Within r²SCAN, an Al dopant on an Y site complexed with a Hf dopant on an Y site in cubic Y2O3 (charge +1, on the Y site with 6 O at 2.25 to 2.33 Å and the Y site with 6 O at 2.28 Å, atom: Al with 4 O at 1.81 to 1.91 Å, part of the defect) is found to have a Bader charge of Al (ground state) of 2.47 e.

An Al dopant on a Mo site in Mo3Si (Pm-3n, #223) was studied in r²SCAN, where its Bader charge of Al equals 2.01 e, its magnetic moment of Al equals 0 μB, its relaxation volume equals -0.1 Å³, its shortest Al-Mo distance equals 2.45 Å and its shortest Al-Si distance equals 2.71 Å.